Simulation summary

According to r2SCAN+U, Li$_{3}$AlCrO$_{5}$ (Pna2$_{1}$) has a theoretical density of 2.89 g/cm³ and an energy relative to competing phases of 58 meV atom⁻¹. At the r2SCAN level, AuAlWO$_{6}$ (P2$_{1}$/c) shows a theoretical density of 7.79 g/cm³, an energy relative to competing phases of 94 meV atom⁻¹ and a cohesion energy of 5.45 eV per atom. According to r2SCAN, W$_{4}$Fe$_{2}$Ge (I4/mmm) has a theoretical density of 14.95 g/cm³, an energy relative to competing phases of 62 meV atom⁻¹ and a density of states at the Fermi level of 0.41 per eV per atom. According to r2SCAN+U, Co$_{2}$InAlO$_{6}$ (P-1) has a theoretical density of 5.32 g/cm³ and an energy relative to competing phases of 141 meV atom⁻¹. According to r2SCAN, HfTa$_{2}$W$_{4}$ (P6$_{3}$/mmc) has a theoretical density of 16.91 g/cm³, an energy relative to competing phases of 374 meV atom⁻¹, a cohesion energy of 7.49 eV per atom and a density of states at the Fermi level of 1.01 per eV per atom. At the r2SCAN level, Al$_{3}$C$_{2}$N (R-3m) shows a theoretical density of 3.03 g/cm³ and a cohesion energy of 5.71 eV per atom. According to r2SCAN, ThNbB$_{4}$ (Cmmm) has a theoretical density of 8.63 g/cm³, a cohesion energy of 6.85 eV per atom and a density of states at the Fermi level of 0.263 per eV per atom. According to r2SCAN, SrZnAl2S5 (Pna21) has a theoretical density of 2.95 g/cm³, an energy relative to competing phases of 85 meV atom⁻¹ and a cohesion energy of 4.26 eV per atom.